First-principles data

Calculations on the point defect Y_C in 3C-CSi in F-43m, No. 216 (defect charge +3, Y in a relaxed off-site position, scattering by free carriers excluded, 1e20 defects per cm³) with PBEsol (partly with r2SCAN force constants) + T-matrix and Boltzmann transport (remark: the same calculation in r2SCAN missed its lab check on dopants that give free carriers; the defect's scattering is probably a little low; may not be converged in the phonon mesh; from a small supercell, whose images affect the defect strongly) yield a 200 K lattice thermal conductivity of 175 W m⁻¹ K⁻¹, a 400 K lattice thermal conductivity of 113 W m⁻¹ K⁻¹ and a 600 K lattice thermal conductivity of 87.0 W m⁻¹ K⁻¹.
Calculations on the reaction SiMe3(NMe2) → SiMe3* + NMe2* (SiMe3(NMe2) = (dimethylamino)trimethylsilane) on bare amorphous HfO2 (1.19 nm² cell) with r2SCAN+rVV10 (remark: not checked against measurements; one patch of a glass that a learned potential made) yield a ΔE_rxn (separated reactants → adsorbed products, surface annealed) of -2.64 eV.
With HSE06 on r2SCAN+rVV10 geometries, we obtain for planar-constrained hexagonal h-Al0.75Sc0.25N doped with Si on 6.25% of cation sites and charge-balanced by 2.08% cation vacancies (fully relaxed, single Al32Sc12Si3N48 SQS) (remark: this method missed its lab check) a calculated energy gap (counting any defect levels) of 3.19 eV.
With DFT (r2SCAN), we obtain for MnP-type NiSi(010) / 12.3 F atoms nm⁻² / MnP-type NiSi(010) (bottom-up layer sequence, 0° between close-packed rows) (remark: an idealized interface) an areal Bader charge density of the F of -11.0 e/nm².